First-principles data

- Hg3S2Se [P63mc], +3% biaxial strain in the (0001) plane, other dimensions held: HSE06 energy relative to the unstrained cell 18.57 meV/atom, mean in-plane stress, positive in tension 3.352 GPa
- Mg$_{4}$ZnGa [P4/mmm], +3% axial strain in the [100] direction: r2SCAN (remark: doubtful) energy relative to the unstrained cell 3.062 meV/atom
- TiCo [Pm-3m], -2.4% axial strain in the [111] direction: MEAM (force field) energy relative to the unstrained cell 7.209 meV/atom, uniaxial stress, positive in tension -7.869 GPa
- Cu$_{3}$Ag$_{2}$Sn [Amm2], +1.2% axial strain in the [100] direction: PET-OMat-S (machine-learned potential) energy relative to the unstrained cell 0.237 meV/atom, uniaxial stress, positive in tension 0.417 GPa
- Rh$_{6}$Pt [C2/m], +1.6% axial strain in the [010] direction: GFN1-xTB (tight binding) energy relative to the unstrained cell 2.219 meV/atom, uniaxial stress, positive in tension 2.610 GPa
- IrB (iridium monoboride) [Cmcm], +3% (010) biaxial strain: MACE-MPA-0 (machine-learned potential) energy relative to the unstrained cell 26.99 meV/atom, mean in-plane stress, positive in tension 12.60 GPa
- InGaPSb [P2221], +1% biaxial strain in the (001) plane: r2SCAN energy relative to the unstrained cell 1.467 meV/atom, mean in-plane stress, positive in tension 0.868 GPa
- C$_{10}$H$_{4}$Cl$_{5}$NO$_{2}$S [P-1], -1% axial strain in the [001] direction: BEEF-vdW energy relative to the unstrained cell 0.066 meV/atom, uniaxial stress, positive in tension -0.098 GPa